Simulation summary

Calculations on one Mo atom on free-standing monolayer 1H-MoSe2 with a vacancy of one Mo and all its six Se neighbours (transition-state structure for through-plane migration across the sheet) with r²SCAN+rVV10 yield a deformation energy of the sheet of 1.25 eV.
With r²SCAN+rVV10, we obtain for one Ru atom on free-standing monolayer 1T-SnS2 with one S vacancy in the upper face (at the transition state for passing through) a deformation energy of the sheet of 3.47 eV.
Calculations on one Ar atom on substrate-free graphene with a hexagonal six-vacancy cluster and O_C substitutions at its 6 rim sites (saddle-point configuration for penetration) with r²SCAN+rVV10 yield a deformation energy of the sheet of 0.01 eV and a net spin moment of 0.00 μB.
Calculations on one Li atom on substrate-free monolayer 1H-MoSe2 with an isolated O_Se point defect in the top Se sublayer (transition-state structure for through-plane migration across the sheet) with r²SCAN+rVV10 yield a deformation energy of the sheet of 2.52 eV.
Calculations on one In atom on free-standing monolayer 1H-MoS2 with a vacancy of one Mo and three of its S neighbours (cut from the upper face) (at the transition state for passing through) with r²SCAN+rVV10 yield a deformation energy of the sheet of 2.04 eV.
With r²SCAN+rVV10, we obtain for one Ir atom on free-standing pristine monolayer 1H-MoS2, at 6% biaxial tension (at the transition state for passing through) a deformation energy of the sheet of 4.66 eV.
Calculations on one W atom on free-standing monolayer 1H-WSe2 with a vacancy of one W and three of its Se neighbours (cut from the upper face) (transition-state structure for through-plane migration across the sheet) with r²SCAN+rVV10 yield a deformation energy of the sheet of 2.11 eV.
With r²SCAN+rVV10, we obtain for a single Li atom on a free-standing 1H-MoS2 sheet one layer thick, with one S vacancy on its upper face, stretched 2% biaxially (transition-state structure for through-plane migration across the sheet) a deformation energy of the sheet of 2.37 eV.
With r²SCAN+rVV10, we obtain for K adatom on freestanding h-BN (monolayer) with a four-atom pore, made by removing one N and its three neighbours, with all 6 rim atoms replaced by O (transition-state structure for through-plane migration across the sheet) a deformation energy of the sheet of 0.13 eV.
With r²SCAN+rVV10, we obtain for one Ir atom on substrate-free monolayer 1H-WS2 with an isolated O_S point defect in the top S sublayer (transition-state structure for through-plane migration across the sheet) a deformation energy of the sheet of 8.55 eV.
Calculations on single Pt atom on suspended single-layer 1H-MoTe2 with one V_Te in the top face (transition-state structure for through-plane migration across the sheet) with r²SCAN+rVV10 yield a deformation energy of the sheet of 2.96 eV.
With r²SCAN+rVV10, we obtain for single Ir atom on suspended single-layer 1H-MoSe2 with one V_Se in the top face (transition-state structure for through-plane migration across the sheet) a deformation energy of the sheet of 5.20 eV.
Calculations on single Al atom on freestanding pristine monolayer 1H-WSe2 (transition-state structure for through-plane migration across the sheet) with r²SCAN+rVV10 yield a deformation energy of the sheet of 5.73 eV.
Calculations on single Mo atom on freestanding pristine monolayer 1H-TaS2 (transition-state structure for through-plane migration across the sheet) with rev-vdW-DF2 yield a deformation energy of the sheet of 5.71 eV.
With r²SCAN+rVV10, we obtain for an isolated Pd atom on suspended defect-free single-layer h-BN, strained 6% biaxially in tension (transition-state structure for through-plane migration across the sheet) a deformation energy of the sheet of 7.34 eV.
With r²SCAN+rVV10, we obtain for one Co atom on free-standing pristine monolayer 1H-WSe2, at 2% biaxial tension (at the transition state for passing through) a deformation energy of the sheet of 2.97 eV.